Relaxed structures from a DFT study of the aqueous cleavage of the Si-N bond of Si(CH3)(NH2)2-NHSiH3 (a cluster model of SiCN) by HF with HCl; 3 further explicit waters, its parts already together

They can include metastable forms and fragments. Learned potentials proposed many of the starting structures.

The reactants' complex (1 C, 1 Cl, 1 F, 19 H, 3 N, 3 O and 2 Si atoms, singlet), relaxed in B3LYP-D4 in a continuum of water:
30
pbc="F F F"
C 0.355 2.097 1.59
Si -0.387 0.937 0.388
N -0.674 -0.686 1.138
N 0.879 0.498 -0.842
N -1.817 1.4 -0.375
Si -2.577 2.954 -0.57
F 1.456 -2.105 1.528
Cl -2.765 -1.736 -1.056
O 0.141 -1.767 -2.264
O 1.489 -3.53 -0.649
O 3.138 -0.36 0.604
H 1.25 1.641 2.042
H 0.655 3.031 1.09
H -0.363 2.34 2.389
H 0.215 -1.278 1.313
H -1.316 -1.245 0.526
H 1.796 0.241 -0.39
H -0.804 -1.84 -1.997
H -2.32 0.607 -0.805
H -1.755 3.948 0.155
H -3.953 2.932 -0.015
H -2.661 3.328 -2.004
H 0.604 -2.456 -1.724
H 1.066 1.28 -1.484
H -1.154 -0.6 2.043
H 3.811 -0.804 0.067
H 1.472 -3.04 0.22
H 1.024 -4.364 -0.483
H 0.601 -0.333 -1.443
H 2.593 -1.091 1.006

The products' complex (1 C, 1 Cl, 1 F, 19 H, 3 N, 3 O and 2 Si atoms, singlet), relaxed in B3LYP-D4 in a continuum of water:
30
pbc="F F F"
C -1.373 -2.459 -2.041
Si -0.941 -0.722 -1.538
N -2.48 -0.572 -0.323
N 0.541 -0.574 -2.829
N 1.936 1.199 2.954
Si 3.236 0.567 1.979
F -1.638 0.514 -2.378
Cl -2.483 2.282 1.372
O 0.304 2.56 -0.16
O 0.146 -0.368 -0.355
O -0.486 -0.02 2.203
H -2.185 -2.427 -2.788
H -0.525 -2.996 -2.491
H -1.738 -3.043 -1.182
H -2.558 0.362 0.123
H -2.449 -1.255 0.442
H 0.965 0.36 -2.827
H 1.294 -1.238 -2.622
H 1.734 2.194 2.826
H 4.583 1.09 2.337
H 3.252 -0.906 2.148
H 2.956 0.919 0.568
H 0.242 -0.757 -3.793
H -3.362 -0.735 -0.82
H -0.559 2.568 0.311
H 0.472 1.608 -0.29
H -0.125 -0.31 0.607
H 2.01 1.023 3.959
H 0.357 0.417 2.505
H -1.127 0.72 2.102

An intermediate (1 C, 1 Cl, 1 F, 19 H, 3 N, 3 O and 2 Si atoms, singlet), relaxed in B3LYP-D4 in a continuum of water:
30
pbc="F F F"
C 1.191 2.389 1.267
Si 0.694 0.599 1.106
N 0.916 0.696 -0.884
N -1.124 0.369 0.747
N 1.726 -0.782 1.132
Si 2.086 -1.772 2.508
F 0.318 0.365 2.774
Cl -1.996 -2.533 -0.337
O 0.581 -1.99 -2.034
O -2.735 -0.561 -2.682
O -1.814 1.806 -1.654
H 0.417 3.031 0.815
H 2.131 2.587 0.726
H 1.318 2.693 2.316
H 0.289 1.381 -1.322
H 0.755 -0.209 -1.364
H -1.353 -0.609 0.458
H -1.475 0.976 -0.023
H 2.164 -1.086 0.265
H 2.722 -1.019 3.619
H 0.897 -2.473 3.057
H 3.049 -2.804 2.043
H 0.299 -2 -2.961
H -2.215 1.008 -2.081
H -1.693 0.56 1.578
H -0.225 -2.247 -1.527
H -2.579 -1.213 -1.958
H -3.688 -0.605 -2.855
H -2.525 2.462 -1.609
H 1.871 0.982 -1.122

An intermediate (1 C, 1 Cl, 1 F, 19 H, 3 N, 3 O and 2 Si atoms, singlet), relaxed in B3LYP-D4 in a continuum of water:
30
pbc="F F F"
C 0.633 2.313 1.785
Si 0.875 0.937 0.538
N -0.965 1.345 -0.263
N 1.511 1.253 -1.074
N 0.234 -0.665 0.977
Si 1.097 -1.718 2.078
F 2.452 0.447 1.066
Cl -3.097 -0.412 1.535
O -0.311 -2.085 -1.208
O 1.132 -0.805 -2.857
O -2.835 -1.601 -1.304
H 1.457 2.363 2.512
H 0.565 3.288 1.276
H -0.309 2.169 2.341
H -1.073 2.337 -0.491
H -1.738 1.091 0.372
H 2.518 1.415 -1.099
H -0.044 -1.555 -0.353
H -0.771 -0.647 1.209
H 0.144 -2.797 2.453
H 1.541 -1.055 3.329
H 2.264 -2.345 1.416
H 0.212 -1.623 -1.972
H 1.057 1.988 -1.616
H -1.135 0.824 -1.129
H -1.314 -1.9 -1.327
H 1.299 -0.03 -2.228
H 0.667 -0.426 -3.619
H -3.071 -0.904 -1.937
H -2.995 -1.203 -0.407

An intermediate (1 C, 1 Cl, 1 F, 19 H, 3 N, 3 O and 2 Si atoms, singlet), relaxed in B3LYP-D4 in a continuum of water:
30
pbc="F F F"
C 0.583 -2.105 1.014
Si 0.203 -1.191 -0.565
N -0.516 -2.862 -1.395
N -1.304 -0.411 -0.848
N 1.02 0.503 0.003
Si 2.811 0.588 0.113
F 1.369 -1.268 -1.737
Cl -0.206 1.601 2.826
O -1.532 3.301 0.552
O -2.535 -0.334 1.833
O 0.074 2.728 -1.595
H 0.816 -1.441 1.858
H 1.446 -2.774 0.858
H -0.272 -2.736 1.303
H 0.169 -3.624 -1.348
H -0.75 -2.746 -2.387
H -1.364 0.603 -0.918
H -1.122 2.813 1.307
H 0.609 0.78 0.92
H 3.159 1.68 1.048
H 3.315 -0.704 0.618
H 3.328 0.877 -1.239
H -2.029 -0.844 -1.416
H -1.362 -3.206 -0.929
H -1.519 4.232 0.821
H -1.861 0.251 2.242
H -2.203 -0.436 0.914
H 0.715 1.259 -0.649
H -0.547 2.995 -0.871
H -0.496 2.471 -2.335

An intermediate (1 C, 1 Cl, 1 F, 19 H, 3 N, 3 O and 2 Si atoms, singlet), relaxed in B3LYP-D4 in a continuum of water:
30
pbc="F F F"
C 0.009 -2.311 -0.054
Si 0.523 -0.588 0.421
N 1.24 0.43 -0.946
N 2.384 -1.178 0.84
N 0.385 0.125 1.976
Si -1.022 0.742 2.791
F 1.218 2.918 -0.27
Cl -0.611 1.131 -3.679
O -2.387 -0.858 -2.092
O -1.162 0.136 -0.019
O -1.235 2.563 -0.861
H 0.275 -2.497 -1.109
H 0.526 -3.066 0.557
H -1.074 -2.461 0.052
H 2.174 0.148 -1.26
H 0.647 0.453 -1.798
H 3.029 -0.409 1.061
H 2.814 -1.706 0.072
H 1.208 0.095 2.576
H -1.53 2.004 2.2
H -2.138 -0.235 2.819
H -0.598 1.017 4.187
H 2.393 -1.804 1.652
H 1.313 1.473 -0.642
H -1.873 -0.301 -2.731
H -1.679 -0.345 -0.747
H -0.294 2.835 -0.617
H -2.137 -1.773 -2.295
H -1.169 2.326 -1.813
H -1.233 1.134 -0.273

An intermediate (1 C, 1 Cl, 1 F, 19 H, 3 N, 3 O and 2 Si atoms, singlet), relaxed in B3LYP-D4 in a continuum of water:
30
pbc="F F F"
C -1.257 -0.234 -1.499
Si -0.211 0.7 -0.257
N 1.372 -0.428 -0.795
N -1.781 1.747 0.404
N 0.605 2.165 -0.695
Si 2.132 2.531 -1.423
F -3.7 -2.292 0.522
Cl 0.849 -3.591 0.226
O -0.107 0.118 1.309
O -1.55 -2.206 1.665
O 1.995 -1.405 2.166
H -0.777 -0.206 -2.49
H -1.332 -1.293 -1.204
H -2.277 0.161 -1.605
H 2.247 -0.239 -0.293
H 1.16 -1.425 -0.606
H -2.23 2.31 -0.325
H -2.502 1.116 0.769
H 0.077 3.017 -0.505
H 2.298 1.853 -2.737
H 3.279 2.102 -0.578
H 2.196 3.998 -1.617
H -1.543 2.384 1.172
H 1.586 -0.377 -1.796
H -2.802 -2.253 0.976
H 0.704 -0.356 1.618
H -1.169 -1.296 1.623
H -0.869 -2.755 1.201
H 1.874 -1.629 3.102
H 1.73 -2.218 1.673

An intermediate (1 C, 1 Cl, 1 F, 19 H, 3 N, 3 O and 2 Si atoms, singlet), relaxed in B3LYP-D4 in a continuum of water:
30
pbc="F F F"
C -0.118 1.283 2.492
Si -0.373 0.233 0.976
N 1.064 -1.041 1.585
N -1.691 1.537 0.277
N 0.644 0.516 -0.549
Si 1.945 1.787 -0.569
F -0.874 -2.983 -0.523
Cl -1.313 1.068 -2.928
O -2.13 -2.042 -2.685
O -1.465 -0.967 0.828
O 1.402 -2.078 -1.34
H -1.09 1.627 2.877
H 0.419 0.771 3.302
H 0.455 2.188 2.226
H 0.732 -1.523 2.427
H 1.937 -0.575 1.855
H -1.397 2.517 0.355
H -1.93 1.383 -0.717
H 1.056 -0.409 -0.851
H 2.871 1.457 0.531
H 1.263 3.077 -0.351
H 2.589 1.706 -1.893
H -2.563 1.457 0.811
H 1.326 -1.777 0.92
H -1.224 -1.831 0.343
H 0.531 -2.517 -1.115
H -1.866 -1.1 -2.739
H -0.002 0.731 -1.359
H 1.472 -2.107 -2.305
H -1.671 -2.391 -1.882

An intermediate (1 C, 1 Cl, 1 F, 19 H, 3 N, 3 O and 2 Si atoms, singlet), relaxed in B3LYP-D4 in a continuum of water:
30
pbc="F F F"
C 0.211 2.227 0.566
Si -0.614 0.506 0.616
N -1.551 -1.237 0.693
N -2.307 1.29 1.309
N 1.042 -0.456 0.126
Si 2.334 -0.595 1.364
F -0.221 0.181 2.267
Cl 0.368 -3.519 -0.734
O -0.364 -1.299 -2.886
O -1.195 0.521 -1.035
O 1.922 0.277 -2.663
H 0.532 2.567 1.563
H -0.486 2.985 0.169
H 1.097 2.242 -0.09
H -1.741 -1.522 1.658
H -1.034 -2.022 0.258
H -2.963 0.635 1.748
H -2.099 1.997 2.021
H 0.842 -1.424 -0.197
H 1.928 -1.607 2.357
H 2.584 0.724 1.973
H 3.555 -1.054 0.66
H -2.826 1.765 0.564
H -2.451 -1.198 0.205
H 2.723 -0.232 -2.858
H -0.984 1.346 -1.495
H 1.176 -0.338 -2.864
H -0.141 -2.085 -2.339
H 1.417 -0.005 -0.727
H -0.755 -0.669 -2.229
